The (001) surface of VSnS4 (P21/c) (9.3 Å film) was studied in vdW-DF-cx (remark: doubtful: it includes the strain energy of another functional's geometry), where its specific surface energy equals 0.55 J m⁻².

N-site As (AsN) (next to 2 Ga and 2 In) in ordered In0.2Ga0.8N (Imm2) (1 in 15) was studied in r²SCAN, where its unit-cell parameter a equals 3.280 Å, its b lattice parameter equals 16.72 Å, its c-axis lattice parameter equals 4.628 Å, its average nearest-neighbor distance at the 4-coordinate dopant site equals 2.367 Å and its ΔV/V (per-atom volumes) equals 4.680 %.

Within DSH, a neutral Sn-on-Hf antisite in HfSnO4 (P-421m) (24-atom cell) is found to have a computed largest Eg near the Fermi energy of 5.178 eV and a computed energy gap between occupied and unoccupied states of 5.178 eV.

A neutral P vacancy (next to 3 Al and 1 In) in In3AlN2P2 (P3m1) (32-atom cell, from the pure elements) was studied in optB88-vdW (remark: doubtful: it includes the strain energy of another functional's geometry), where its E_f equals 3.19 eV.

Within PBEsol, Na substituting for Ca in Ca2Al2O5 (Ima2) (1 in 8) (remark: doubtful: the moment doesn't fit the electron count, so bands are partly filled on this k-mesh) is found to have a computed largest Eg near the Fermi energy of 3.709 eV and a computed energy gap between occupied and unoccupied states of 0.000 eV.

The (101) surface plane of InGa2Sn (P4/nmm) (8.2 Å film) was studied in PBEsol, where its specific surface energy equals 0.39 J m⁻².

Within BEEF-vdW, Ti3Ni3Ge2Si (P-62m) (remark: doubtful: it includes the strain energy of another functional's geometry) is found to have an enthalpy of formation of -0.67 eV per atom.

Within r²SCAN+D3(BJ), a sheet of NbPtS2Se2 (Pm) (1 layer) is found to have an enthalpy of formation of -0.59 eV per atom.